Simulation summary

With LDA, we obtain for tetragonal AlHgZr2 [P4/mmm] a density of states within about 0.2 eV of the Fermi level of 0.751 states/eV per atom and a mean Fermi velocity of 3.902 10⁵ m/s. Calculations on orthorhombic Rh3ScZr2 [Immm] with BEEF-vdW yield a density of states within about 0.2 eV of the Fermi level of 0.624 states/eV per atom. With r²SCAN+rVV10, we obtain for orthorhombic Mg3Sn5 [Pmmm] (at the lattice parameters of In3Sn5) (remark: doubtful) a density of states within about 0.2 eV of the Fermi level of 0.421 states/eV per atom. Calculations on VPt [Pm-3m] with GAM yield a density of states within about 0.2 eV of the Fermi level of 1.487 states/eV per atom, a mean Fermi velocity of 2.711 10⁵ m/s, a spin polarisation near the Fermi level of 49.48 % and a largest spin moment on one atom of 2.057 μB. With PBEsol, we obtain for VNi4Si5 [P3m1] a density of states within about 0.2 eV of the Fermi level of 0.460 states/eV per atom. Calculations on hexagonal STe [P6_3/mmc] with TM yield a density of states within about 0.2 eV of the Fermi level of 0.560 states/eV per atom, a mean Fermi velocity of 7.963 10⁵ m/s and an energy relative to the P1 structure of 272.6 meV/atom. Calculations on Mn2CoIn [F-43m] (+1.2% biaxial strain in the (001) plane) with rSCAN (remark: doubtful) yield a density of states within about 0.2 eV of the Fermi level of 0.402 states/eV per atom, a mean Fermi velocity of 2.868 10⁵ m/s, a spin polarisation near the Fermi level of 42.55 % and a largest spin moment on one atom of 3.463 μB. Calculations on cubic iron [Fm-3m] (+1.5% strain applied along the [111] axis) with rMS-RPBEl yield a density of states within about 0.2 eV of the Fermi level of 1.006 states/eV per atom, a mean Fermi velocity of 3.702 10⁵ m/s and a spin polarisation near the Fermi level of -69.81 %. With PBEsol, we obtain for monoclinic Ag4AuCuSn4 [Pm] a density of states within about 0.2 eV of the Fermi level of 0.321 states/eV per atom. Calculations on tetragonal cobalt monoboride [I4_1/amd] (biaxially strained by -1% in the (001) plane) with HSE06 yield a density of states within about 0.2 eV of the Fermi level of 0.277 states/eV per atom, an energy relative to the unstrained cell of 2.959 meV/atom and a mean in-plane stress, positive in tension of -6.283 GPa. With HSE12, we obtain for tetragonal CuIn3Nd [I4mm] a density of states within about 0.2 eV of the Fermi level of 0.197 states/eV per atom, a spin polarisation near the Fermi level of -3.22 % and a largest spin moment on one atom of 3.082 μB. Calculations on cubic CrTl [Fd-3m] with r²SCAN+SOC yield a density of states within about 0.2 eV of the Fermi level of 0.487 states/eV per atom, a largest spin moment on one atom of 4.126 μB and a largest orbital moment on one atom, in size of 0.020 μB.